r2SCAN+U+rVV10 run on Cr(OH)F₂·H₂O in No. 9 finished: volume = 9.0 Å³/atom
r2SCAN+rVV10 run on cesium bismuth chloride (Cs₂BiCl₆) in No. 139 finished: energy of formation = -1.69 eV/atom